{"formula": "Ba2Sr2Ti3GeO12", "sg": "R-3m, #166", "xc": "r2SCAN", "electronic dielectric permittivity εel (r2SCAN meta-GGA)": 5.37}
{"formula": "LuPaO4", "sg": "R-3m, #166", "xc": "r2SCAN", "electronic dielectric permittivity εel (r2SCAN meta-GGA)": 4.97}